Simulation summary

r²SCAN+rVV10 run on hexagonal wurtzite AlN with a cation-site Mg fraction of 2.08% and an anion-site O fraction of 2.08%, relaxed lattice parameters and positions (zero stress), one Al47MgN47O SQS, no configurational averaging finished: mean basal-plane Born effective charge of O (⊥ c) = -2.20 e, mean Z*_zz of O (z ∥ c) = -2.49 e
r²SCAN run on zinc blende GaN co-doped with 25% Zn and 25% Si on the cation sites, relaxed lattice parameters and positions (zero stress), one Ga24Zn12Si12N48 SQS, no configurational averaging (remark: not checked against measurements) finished: a-axis lattice constant = 4.433 angstrom